[r2SCAN] orthorhombic MnCo₂Sn₃ in Cmmm: E_f = -0.01 eV atom⁻¹
[r2SCAN] HfTi3Sn2C2 in P3m1: E_f = -0.79 eV atom⁻¹
[r2SCAN] tetragonal SrIn₆ in P4/nbm: E_f = -0.30 eV atom⁻¹
[r2SCAN] tetragonal CePaO₄ in I4₁/amd: E_f = -3.95 eV atom⁻¹
[r2SCAN] orthorhombic La₇Ni₂Te₂ in Imm2: E_f = -0.73 eV atom⁻¹
[r2SCAN] orthorhombic YIrSi₂ in Immm: E_f = -1.01 eV atom⁻¹
[r2SCAN] La2YHfN4 in P2/m: E_f = -1.73 eV atom⁻¹
[r2SCAN] orthorhombic La₃CO₂ in Immm: E_f = -2.17 eV atom⁻¹
[r²SCAN+rVV10] monoclinic Rb₂K₃O₃ in Cm: E_f = -1.06 eV atom⁻¹
[r2SCAN] Fe2ZrGe in Fm-3m: E_f = -0.11 eV atom⁻¹
[r²SCAN+rVV10] rhombohedral K₄La₃PuS₈ in R3̄m: E_f = -2.14 eV atom⁻¹
[r²SCAN+U] orthorhombic CsFeBP₃O₁₁ in Pnma: E_f = -2.45 eV atom⁻¹
[r²SCAN+rVV10] monoclinic CrPSe₃S in C2/m: E_f = -0.47 eV atom⁻¹
[r²SCAN+rVV10] C6H15CdN9O3 in Cc: E_f = -0.28 eV atom⁻¹
[r²SCAN+rVV10] cubic Cs₂LiAsI₆ in Fm3̄m: E_f = -1.07 eV atom⁻¹
[r²SCAN+U] monoclinic Cu₃TiCl₂F₆ in C2/m: E_f = -2.12 eV atom⁻¹
[r²SCAN+U] hexagonal YVO₃ in P6₃cm: E_f = -3.17 eV atom⁻¹
[r2SCAN] cubic LaBe₁₃ in Fm3̄c: E_f = -0.14 eV atom⁻¹
[r2SCAN] orthorhombic LaAgAu in Immm: E_f = -0.61 eV atom⁻¹
[r2SCAN] monoclinic Ca₂GaGe in P2₁/m: E_f = -0.69 eV atom⁻¹
[r²SCAN+rVV10] rhombohedral Rb₄LiNp₃S₈ in R3̄m: E_f = -1.76 eV atom⁻¹
[r²SCAN+rVV10] monoclinic Ba₃Al₂Te₆ in C2/c: E_f = -1.42 eV atom⁻¹
[r2SCAN] CrRh4Pt in Pmmm: E_f = -0.09 eV atom⁻¹
[r²SCAN+rVV10] Tl2Pb3NpSe6 in C2/m: E_f = -0.85 eV atom⁻¹